Compound, Case, Functional, Remark, Result
aqueous cleavage of the Si-Si bond of SiH(NH2)2-SiH3 (a cluster model of silicon-rich nitride) by HF2⁻, "3 further explicit waters, etchant at 1 mol/L, associative path", LC-ωPBE-D3(BJ)/SMD//B3LYP-D4, this method missed its lab check, "relative Gibbs energy of TS4 (hydrogen transfer, 25 °C, separated reactants taken as zero) 13.2 kJ mol⁻¹; ΔG of the product complex vs. separated reactants (25 °C) -122.9 kJ mol⁻¹"
Si-N bond-breaking reaction in wet etching of silicon nitride by aqueous F⁻ (cluster model Si(NH2)2F-NHSiH3), "2 further explicit waters, etchant at 1 mol/L, associative path", DLPNO-CCSD(T)/CBS//B3LYP-D4 plus ωB97M-V/SMD solvation, "this method missed its lab check; in ωB97M-V/SMD it lies below a neighboring minimum, so is no barrier from that side", "relative Gibbs energy of TS4 (hydrogen transfer, 25 °C, separated reactants taken as zero) 53.9 kJ mol⁻¹"
Si-N bond scission by aqueous HF in Si(NH2)2(OH)-NHSiH3 (a model cluster for Si3N4), "3 further explicit waters, etchant at 1 mol/L, associative path", r2SCAN-D4/SMD//B3LYP-D4, this method missed its lab check, "ΔG (separated reactants → TS4, Si–F bond forms, T = 25 °C) -17.8 kJ mol⁻¹; ΔG for forming the fourth intermediate, an adduct, from the isolated reactants at 25 °C -67.6 kJ mol⁻¹; Gibbs free energy of the fifth intermediate (adduct) relative to the separated reactants at 25 °C -30.8 kJ mol⁻¹; Gibbs energy of the sixth transition state relative to the separated reactants (H transfer, 25 °C) -28.9 kJ/mol; free energy of the sixth intermediate, an adduct, with respect to the isolated reactants at 25 °C -24.6 kJ mol⁻¹; ΔG of the product complex vs. separated reactants (25 °C) -94.6 kJ mol⁻¹"
aqueous cleavage of the Si-N bond of Si(NH2)2(OH)-NHSiH3 (a cluster model of silicon nitride) by water (helped by acetic acid), "3 further explicit waters, etchant at 1 mol/L, associative path", r2SCAN-D4/SMD//B3LYP-D4, this method missed its lab check, "ΔG (separated reactants → TS4, Si–O bond forms, T = 25 °C) -14.2 kJ mol⁻¹; ΔG for forming the fourth intermediate, an adduct, from the isolated reactants at 25 °C -20.9 kJ mol⁻¹; Gibbs free energy of the fifth intermediate (adduct) relative to the separated reactants at 25 °C -24.5 kJ mol⁻¹; Gibbs energy of the sixth transition state relative to the separated reactants (2 H transfers, 25 °C) -14.9 kJ/mol; free energy of the sixth intermediate, an adduct, with respect to the isolated reactants at 25 °C -47.9 kJ mol⁻¹; Gibbs energy of the seventh transition state relative to the separated reactants (Si-N breaks, 25 °C) -34.7 kJ/mol"
the aqueous cleavage of the Si-N bond of Si(NH2)3-NHSi(OH)3 (a cluster model of silicon nitride) by water (helped by H3PO4), "3 further explicit waters, etchant at 1 mol/L, associative path", LC-ωPBE-D3(BJ)/SMD//B3LYP-D4, this method missed its lab check, "ΔG (separated reactants → TS4, Si–O bond forms, T = 25 °C) -48.3 kJ mol⁻¹; ΔG for forming the fourth intermediate, an adduct, from the isolated reactants at 25 °C -85.5 kJ mol⁻¹; ΔG‡ of TS5 measured from the separated reactants (2 H transfers, 25 °C) -76.4 kJ mol⁻¹; Gibbs free energy of the fifth intermediate (adduct) relative to the separated reactants at 25 °C -116.3 kJ mol⁻¹; relative free energy of TS6 (Si-O scission, 25 °C, isolated reactants = 0) -39.9 kJ mol⁻¹; free energy of the sixth intermediate, an adduct, with respect to the isolated reactants at 25 °C -78.1 kJ mol⁻¹"
"breaking of the silicon–oxygen bond of SiF3-OGe(OH)3, a cluster mimicking the oxide formed from SiGe, by the F⁻ ion in water", "3 further explicit waters, etchant at 1 mol/L, associative path", ωB97M-V/SMD//B3LYP-D4, this method missed its lab check, G(TS4) − G(separated reactants) for Si-O cleavage at 25 °C -14.3 kJ mol⁻¹; ΔG of the product complex vs. separated reactants (25 °C) -31.0 kJ mol⁻¹
hydrolytic Si–O bond scission by H3O⁺ in aqueous acid for silicon oxynitride modeled as the Si(NHSiH3)(OSiH3)(OH)-OSiH3 cluster, "3 further explicit waters, etchant at 1 mol/L, associative path", ωB97M-V/C-PCM//B3LYP-D4, this method missed its lab check, G(TS4) − G(separated reactants) for Si-O cleavage at 25 °C 48.5 kJ mol⁻¹; ΔG of the product complex vs. separated reactants (25 °C) 41.6 kJ mol⁻¹
aqueous oxidation of the Si-H bond of Si(NH2)3-H (a cluster model of hydrogen-rich nitride or polysilazane) by H2O2, "3 further explicit waters, etchant at 1 mol/L, multistep oxidation", PBE0-D3(BJ)/SMD//B3LYP-D4, "this method missed its lab check; in ωB97M-V/SMD it lies below a neighboring minimum, so is no barrier from that side", Gibbs free energy of the fourth transition state (2 H transfers) relative to the separated reactants at 25 °C 34.4 kJ mol⁻¹
rupture of the Si–N linkage upon OH⁻ attack on Si(NH2)F2–N(SiH3)2 (a molecular model of silicon nitride) in aqueous media, "3 further explicit waters, etchant at 1 mol/L, associative path", ωB97M-V/SMD//B3LYP-D4, "this method missed its lab check; in ωB97M-V/SMD it lies below a neighboring minimum, so is no barrier from that side", "relative Gibbs energy of TS4 (hydrogen transfer, 25 °C, separated reactants taken as zero) -5.4 kJ mol⁻¹"
the aqueous cleavage of the Ge-Sn bond of GeF3-SnH3 (a cluster model of GeSn) by HF, "3 further explicit waters, etchant at 1 mol/L, associative path", ωB97M-V/SMD//B3LYP-D4, "this method missed its lab check; in ωB97M-V/SMD it lies below a neighboring minimum, so is no barrier from that side", "relative Gibbs energy of TS4 (hydrogen transfer, 25 °C, separated reactants taken as zero) 173.6 kJ mol⁻¹; Gibbs energy change from the isolated reactants to the fifth transition state (H transfer) at 25 °C 167.7 kJ mol⁻¹"
aqueous cleavage of the Sn-O bond of Sn(CH3)(OH)2-OSn(OH)2CH3 (a cluster model of a tin-oxo resist) by oxalic acid, "3 further explicit waters, etchant at 1 mol/L, a path on which the metal first binds the new group", ωB97M-V/C-PCM//B3LYP-D4, "this method missed its lab check; includes the metal's uptake of water; the metal may hold too few waters; forms with a further bridge, which can be much lower, were left out", G(TS4) − G(separated reactants) for Sn-O cleavage at 25 °C -36.6 kJ mol⁻¹; ΔG of the product complex vs. separated reactants (25 °C) -45.5 kJ mol⁻¹
H3PO4-aided reaction of Si(NHSiH3)2F-NHSiH3 (SiN cluster model) with liquid water to break the Si-N bond, "3 further explicit waters, etchant at 1 mol/L, associative path", r2SCAN-D4/SMD//B3LYP-D4, this method missed its lab check, "ΔG (separated reactants → TS4, Si–O bond forms, T = 25 °C) 32.8 kJ mol⁻¹; ΔG for forming the fourth intermediate, an adduct, from the isolated reactants at 25 °C 4.9 kJ mol⁻¹; Gibbs energy change from the isolated reactants to the fifth transition state (H transfer) at 25 °C 0.7 kJ mol⁻¹; Gibbs free energy of the fifth intermediate (adduct) relative to the separated reactants at 25 °C -8.0 kJ mol⁻¹; Gibbs energy of the sixth transition state relative to the separated reactants (Si-O breaks and H transfer, 25 °C) 27.8 kJ/mol; free energy of the sixth intermediate, an adduct, with respect to the isolated reactants at 25 °C 8.1 kJ mol⁻¹"
"breaking of the Si-Ge bond in a cluster model of SiGe, SiH(GeH3)2-GeH3, on reaction with HF2⁻ in the aqueous phase", "3 further explicit waters, etchant at 1 mol/L, associative path", LC-ωPBE-D3(BJ)/SMD//B3LYP-D4, this method missed its lab check, Gibbs free energy of the fourth transition state (2 H transfers) relative to the separated reactants at 25 °C 114.5 kJ mol⁻¹; ΔG of the product complex vs. separated reactants (25 °C) -20.6 kJ mol⁻¹
aqueous reaction of water with the SiO2 model cluster Si(OH)F2-OSiH3 that breaks the Si–O bond, "3 further explicit waters, in pure water, associative path", PBE0-D3(BJ)/SMD//B3LYP-D4, this method missed its lab check, G(TS4) − G(separated reactants) for Si-O cleavage at 25 °C 44.3 kJ mol⁻¹; ΔG of the product complex vs. separated reactants (25 °C) 12.0 kJ mol⁻¹
the aqueous cleavage of the Si-O bond of SiF3-OH by water, "3 further explicit waters, in pure water, associative path", r2SCAN-D4/SMD//B3LYP-D4, this method missed its lab check, G(TS4) − G(separated reactants) for Si-O cleavage at 25 °C 16.8 kJ mol⁻¹; ΔG of the product complex vs. separated reactants (25 °C) -2.8 kJ mol⁻¹
aqueous cleavage of the Si-Si bond of SiH3-SiH3 (a cluster model of silicon) by water (helped by ethylenediamine), "3 further explicit waters, etchant at 1 mol/L, associative path", ωB97M-V/C-PCM//B3LYP-D4, this method missed its lab check, Gibbs free energy of the fourth transition state (2 H transfers) relative to the separated reactants at 25 °C 68.5 kJ mol⁻¹; ΔG of the product complex vs. separated reactants (25 °C) -55.5 kJ mol⁻¹
the aqueous cleavage of the Si-O bond of Si(NH2)2(OH)-OSiH3 (a cluster model of silicon oxynitride) by HF with H3O⁺, "3 further explicit waters, etchant at 1 mol/L, its parts already together, associative path", PBE0-D3(BJ)/SMD//B3LYP-D4, "this method missed its lab check; in ωB97M-V/SMD it lies below a neighboring minimum, so is no barrier from that side", Gibbs free energy of the fourth transition state (2 H transfers) relative to the separated reactants at 25 °C -78.7 kJ mol⁻¹; Gibbs energy change from the isolated reactants to the fifth transition state (H transfer) at 25 °C -78.7 kJ mol⁻¹
the aqueous cleavage of the Si-N bond of Si(NHSiH3)2F-NHSiH3 (a cluster model of silicon nitride) by water (helped by H2SO4), "3 further explicit waters, etchant at 1 mol/L, its parts already together, associative path", ωB97M-V/SMD//B3LYP-D4, this method missed its lab check, "Gibbs free energy of the fourth transition state (2 H transfers) relative to the separated reactants at 25 °C 24.2 kJ mol⁻¹; ΔG for forming the fourth intermediate, an adduct, from the isolated reactants at 25 °C 3.2 kJ mol⁻¹; Gibbs free energy of the fifth intermediate (adduct) relative to the separated reactants at 25 °C -1.0 kJ mol⁻¹; ΔG of TS5 (Si–O cleavage) vs. separated reactants at 25 °C 24.7 kJ mol⁻¹; free energy of the sixth intermediate, an adduct, with respect to the isolated reactants at 25 °C 10.9 kJ mol⁻¹; relative Gibbs energy of adduct IM7 at 25 °C (separated reactants = 0) -7.7 kJ mol⁻¹"
the aqueous cleavage of the Si-N bond of SiH2(NH2)-NHSiH3 (a cluster model of hydrogen-rich nitride or polysilazane) by water, "3 further explicit waters, in pure water, associative path", ωB97M-V/SMD//B3LYP-D4, "this method missed its lab check; no saddle was found, so a constrained structure stands in for it", G(TS4) − G(separated reactants) for Si-N cleavage at 25 °C 9.5 kJ mol⁻¹
Si-N bond scission by aqueous H3PO4 in Si(NH2)F2-N(SiH3)2 (a model cluster for Si3N4), "3 further explicit waters, etchant at 1 mol/L, associative path", ωB97M-V/C-PCM//B3LYP-D4, this method missed its lab check, "relative Gibbs energy of TS4 (hydrogen transfer, 25 °C, separated reactants taken as zero) -15.5 kJ mol⁻¹; ΔG for forming the fourth intermediate, an adduct, from the isolated reactants at 25 °C -19.1 kJ mol⁻¹; Gibbs energy change from the isolated reactants to the fifth transition state (H transfer) at 25 °C -4.9 kJ mol⁻¹; Gibbs free energy of the fifth intermediate (adduct) relative to the separated reactants at 25 °C -29.7 kJ mol⁻¹; relative free energy of TS6 (Si-N scission, 25 °C, isolated reactants = 0) -12.9 kJ mol⁻¹; ΔG of the product complex vs. separated reactants (25 °C) -45.8 kJ mol⁻¹"
"Si–N bond cleavage by H2O, aided by H2PO4⁻(aq), in the Si(NHSiH3)2(NH2)-NH2 cluster model of silicon nitride", "3 further explicit waters, etchant at 1 mol/L, associative path", ωB97M-V/C-PCM//B3LYP-D4, "this method missed its lab check; in ωB97M-V/SMD it lies below a neighboring minimum, so is no barrier from that side", "relative Gibbs energy of TS4 (hydrogen transfer, 25 °C, separated reactants taken as zero) 1.5 kJ mol⁻¹"
neutral hydrolysis of the Si-N bond in the silicon oxynitride cluster model Si(OSiH3)3-NHSiH3 in water, "3 further explicit waters, in pure water, associative path", PBE0-D3(BJ)/SMD//B3LYP-D4, this method missed its lab check, G(TS4) − G(separated reactants) for Si-N cleavage at 25 °C 29.8 kJ mol⁻¹; ΔG of the product complex vs. separated reactants (25 °C) -6.2 kJ mol⁻¹
wet chemical oxidation of the Si-Si bond in silicon (cluster model SiH(SiH3)F-SiH3) by aqueous HO2⁻, "3 further explicit waters, etchant at 1 mol/L, multistep oxidation", LC-ωPBE-D3(BJ)/SMD//B3LYP-D4, this method missed its lab check, "Gibbs energy of the fourth transition state relative to the separated reactants (Si-O forms, Si-Si breaks, O-O breaks and H transfer, 25 °C) 17.3 kJ/mol; ΔG of the product complex vs. separated reactants (25 °C) -542.3 kJ mol⁻¹"
the aqueous cleavage of the Si-N bond of Si(OH)3-NHSiH3 (a cluster model of silicon nitride) by HO2⁻ (keeping its O-O bond), "3 further explicit waters, etchant at 1 mol/L, associative path", PBE0-D3(BJ)/SMD//B3LYP-D4, "this method missed its lab check; in ωB97M-V/SMD it lies below a neighboring minimum, so is no barrier from that side", G(TS4) − G(separated reactants) for Si-N cleavage at 25 °C 20.0 kJ mol⁻¹